compound	space group	functional	net spin moment [μ_B/atom]
Sr₅Ag	C2/m	r2SCAN	0.00